DFT results

With r2SCAN+D3(BJ), we obtain for As2F2O6Zr (P-3m1) (remark: without LO-TO splitting) an ω_max(Γ) of 1021 cm-1.